Compound; System; Theory; Remark; Result
SiI3 adsorbed on Si-terminated hexagonal MoSi2(10-11); -; rev-vdW-DF2; "the surface itself rearranges; an adsorbate has partly split"; "minimum Si-Si bond length between adsorbate and surface 2.43 Å; nearest-neighbour Si_ads–Mo_surf distance 2.52 Å; nearest-neighbour I_ads–Si_surf distance 2.62 Å; nearest-neighbour I_ads–Mo_surf distance 2.91 Å; r_max(I–Si), adsorbate-internal bonds 3.09 Å"
SiCl3 adsorbed on Si-terminated Mo3Si(110) precovered with 11.8 N per nm²; 1.35 nm² cell; rev-vdW-DF2; "the surface itself rearranges; the layer rearranges into a lower form than its reference; may include a further rebuilding of the surface"; "minimum Si-Si bond length between adsorbate and surface 2.36 Å; r_max(Cl–Si), adsorbate-internal bonds 2.07 Å"
SiH3 adsorbed on Ru/Si-terminated CsCl-type RuSi(110) precovered with 8.2 Si per nm²; 0.97 nm² cell; rev-vdW-DF2; "a pose with a barely broken bond is lower; an adsorbed state may be short-lived"; "minimum Si-Si bond length between adsorbate and surface 2.35 Å; r_max(Si–H), adsorbate-internal bonds 1.50 Å"